Simulation summary

Calculations on the reaction O-H* + Ru(EtCp)(dmpd) → O-Ru(EtCp)* + Hdmpd (Ru(EtCp)(dmpd) = (2,4-dimethylpentadienyl)(ethylcyclopentadienyl)ruthenium) on SiOCH, modeled as methylated amorphous SiO2 with 2.8 Si-CH3 and 1.4 OH per nm² (supercell area of 1.45 nm²) with rev-vdW-DF2//r²SCAN+rVV10 (remark: r2SCAN+rVV10 missed its lab check on barriers; one patch of a glass that a learned potential made; the saddle may be that of another motion; the slab may have a lower form) yield a barrier height measured from the adsorbed state of 1.31 eV and a transition-state energy referenced to the reactants at infinite separation of 0.48 eV.
Calculations on the reaction Si-H* + aniline → Si-NHPh* + H2 on H-capped silicon (100)-(2×1) surface, one H on each atom of the dimers (supercell area of 1.18 nm²) with optB88-vdW//r²SCAN+rVV10 (remark: r2SCAN+rVV10 missed its lab check on barriers; a lower path may exist) yield a barrier height measured from the adsorbed state of 1.74 eV and a transition-state energy referenced to the reactants at infinite separation of 1.24 eV.